Calculated properties

- OCHCHCO(ads) on Co(0001): rev-vdW-DF2 (remark: this method missed its lab check on binding energies) harmonic free energy of adsorption at 10 Pa (200 °C) -0.63 eV, harmonic free energy of adsorption at 10 Pa (300 °C) -0.33 eV, harmonic free energy of adsorption at 10 Pa (400 °C) -0.03 eV